Computed values

Task: estimate the DFT-PBE result for Zr2CSn MAX phase (No. 194).
Answer: DOS within ~0.2 eV of E_F 0.403 states/eV per atom

Task: estimate the DFT-PBEsol result for HgCd2ZnO4 (P3m1).
Answer: lattice parameter a 3.467 angstrom, unit-cell parameter c 11.70 angstrom, density 7.562 g/cc, average nearest-neighbor distance ⟨d_NN⟩ 2.099 angstrom and smallest interatomic separation 1.924 angstrom

Task: estimate the DFT-PBE result for HfPtSi (0 1 0) (No. 62) (slab thickness = 7.7 Å).
Answer: E_vac − E_F 4.6 eV

Task: estimate the PW91 result for molybdenum monocarbide (No. 194).
Answer: DOS within ~0.2 eV of E_F 0.378 states/eV per atom

Q: What does PBE+D3(BJ) give for Sr4H7F (P-43m)?
A: The hole effective mass (harmonic mean over directions) is 0.428 m₀, the Γ-point frequency of the computational cell's topmost phonon branch is 999.5 cm^-1 and the SrF2–SrH2 mixing energy (Fm-3m endmembers as reference) is -0.336 meV per atom.

Task: estimate the DFT-PBEsol result for the neutral titanium vacancy in HfTi2N3 (No. 164) (24-atom supercell).
Answer: DOS within ~0.4 eV of E_F 0.332 states/eV per atom

Q: What does PET-OMat-S (machine-learned potential) give for AlInGa2S6 (No. 146)?
A: The bulk modulus B_0 is 79 GPa.

Task: estimate the MACE-MPA-0 (machine-learned potential) result for chalcopyrite magnesium silicon nitride (No. 122).
Answer: atomic volume 11 Å^3/atom

Q: What does DFT-PBE give for tetragonal zircon BVO (1 1 0) (No. 141) (slab thickness = 10.5 Å)?
A: The calculated bandgap is 2.5 eV.

Q: What does HSEsol give for Al3NPAs (11-20) (No. 156) (slab thickness = 5.5 Å)?
A: The electron affinity χ is 4.4 eV.

Task: estimate the CHGNet 0.3.0 (machine-learned potential) result for HfWO5 (No. 6).
Answer: atomic volume 14 Å^3/atom

Q: What does DFT-PBEsol give for the (0001) surface of low quartz (silica) (slab thickness = 9.1 Å)?
A: The IP is 8.4 eV.
Experiment gives SiO2 (amorphous) an ionisation energy of 9.4 eV.

Task: estimate the DFT (LDA) result for FeCoNi (1 0 0) (No. 12) (slab thickness = 5.9 Å).
Answer: maximum local spin moment 1.717 Bohr magnetons

Task: estimate the DFT-PBEsol result for SnGe4Se2Te3 (Cm).
Answer: ΔE_f -0.2 eV per atom

Task: estimate the DFT-r2SCAN result for half-Heusler TaFeSb (1 1 0) (slab thickness = 8.3 Å).
Answer: average nearest-neighbor distance ⟨d_NN⟩ 2.458 angstrom, extent of the slab's atomic coordinates along the surface normal 6.676 angstrom and smallest interatomic separation 2.381 angstrom

Task: estimate the DFT (LDA) result for a neutral Te vacancy in Zn2SeTe (P3m1) (36-atom cell, from the pure elements) (remark: doubtful: it includes the strain energy of another functional's geometry).
Answer: defect formation energy 2.6 eV

Q: What does PET-MAD-S 1.6+D3(BJ) (machine-learned potential) give for a free-standing 2D crystal of germanium disulfide (No. 137) (2-layer-thick film)?
A: The cleavage energy E_cl is 0.3 J m⁻².

Task: estimate the DFT-PBE result for WFe2Al (No. 225) (remark: not the ground state).
Answer: lattice parameter a 5.853 angstrom, density 10.69 g/cc, average nearest-neighbor distance ⟨d_NN⟩ 2.534 angstrom and smallest interatomic separation 2.534 angstrom

Task: estimate the DFT-PBE result for HgInAlO4 (R3m).
Answer: atomic volume 13 Å^3/atom

Q: What does DFT (LDA) give for BaCuTeF (1 0 0) (No. 129) (slab thickness = 6.5 Å)?
A: The γ_surf is 0.6 J m⁻².

Task: estimate the HSE03 result for AgLiCl2 (10-10) (No. 166) (slab thickness = 5.4 Å).
Answer: calculated lowest direct bandgap 3.558 eV

Q: What does DFT (LDA) give for MgPbO2 (No. 99)?
A: The ΔE_f is -1.9 eV per atom.

Task: estimate the DFT-PBE result for Mg2CdZnS4 (P3m1).
Answer: ΔE_f -1.1 eV per atom

Q: What does MACE-MPA-0+D3(BJ) (machine-learned potential) give for the (100) surface of RuAl2 (I4/mmm) (4.7 Å film)?
A: The γ_surf is 2.9 J m⁻².